{"compound": "Cu2NbSn4Zr", "space_group": "Cm, no. 8", "system": "at 4 GPa", "method": "DFT (r2SCAN)", "density of states N(E) averaged over approximately E_F ± 0.4 eV [states/eV per atom]": 0.298}